{"formula": "BaSrAlTaO6", "sg": "F-43m", "xc": "PET-OMAD-S (machine-learned potential)", "Debye temperature (elastic) [K]": 545.2}